DFT results

compound	space group	system	method	result
CaGe₂ (calcium digermanide)	-	(11-20) surface slab, ~10 Å thick, outermost Ca replaced by Sr	PBEsol	DOS within ~0.2 eV of EF 0.518 states/eV per atom
CrRhTi₂	P4/mmm, #123	-	PET-OMat-S (machine-learned potential)	elastic stiffness coefficient c44 61.24 GPa; isotropic Poisson ratio (VRH) 0.322; longitudinal acoustic velocity (polycrystalline average) 5.922 km/s; transverse elastic wave velocity in the polycrystal 3.037 km/s; elastic Debye temperature θD 416.8 K
BiIn₂Se₄	Imma, #74	-	HSE06	calculated VBM–CBM gap 0.00 eV
Ge₄NbTa	C2/m, #12	-	PBEsol	volume per atom 15.9 Å^3/atom
AlS₄SrV	P4/nbm, #125	-	HSE06	volume per atom 24.2 Å^3/atom
NiAgCu4Al2	R3m	-	SevenNet-0 (machine-learned potential)	elastic stiffness coefficient c11 192.6 GPa; elastic stiffness coefficient c12 117.7 GPa; elastic stiffness coefficient c13 100.1 GPa; elastic stiffness coefficient c33 196.6 GPa; elastic stiffness coefficient c44 12.96 GPa
AgLaO₈S₂	P-3m1, #164	-	r2SCAN	heat of formation -1.96 eV/atom
NiTaO4	I41md	(110) surface, 9.3 Å film	HSE06	electron affinity 6.76 eV